When the reaction RuH2(PF3)4* → RuH2(PF3)3* + PF3* on Ru(0001) precovered with 7.5 O per nm² (1.59 nm² cell) is calculated with rev-vdW-DF2 (remark: this method missed its lab check on clean surfaces' barriers; an earlier saddle may be higher; further bonds break past the saddle), the energy of the transition state relative to the gas-phase reactant is -0.83 eV.
When Rh(acac)3(ads) → Rh(acac)2(ads) + acac(ads) on NH-precovered Rh(211) (5.6 NH/nm²) (1.78 nm² cell, acac: acetylacetonate) is calculated with r2SCAN+rVV10//rev-vdW-DF2 (remark: the same calculation in rev-vdW-DF2 missed its lab check on clean surfaces' barriers; any barrier to entering the layer is left out; DFT didn't follow the whole path; the slab's lower magnetic state isn't used), the energy of the transition state relative to the gas-phase reactant is -0.51 eV.
When the Mo–N(CH3)2 bond scission step Mo((CH3)3CN)2(N(CH3)2)2* → Mo((CH3)3CN)2(N(CH3)2)* + N(CH3)2* on an Mo(321) surface carrying 7.8 O atoms nm⁻² (slab cell with a surface area of 1.67 nm²) is calculated with RPBE//rev-vdW-DF2 (remark: the layer rearranges into a higher form than its reference, and a lower one may exist), the energy of the transition state relative to the gas-phase reactant is 2.08 eV and the energy of the transition state less that on the clean surface, both relative to the gas is 2.26 eV.
We ran rev-vdW-DF2 on the reaction (CH3)3CNH2* → CH3C(CH2)(CH3)NH2* + H* on Ir(111) precovered with 6.8 Cl per nm² (1.03 nm² cell) (remark: this method missed its lab check on clean surfaces' barriers; any barrier to entering the layer is left out) and found that its energy of the transition state relative to the gas-phase reactant is -0.78 eV.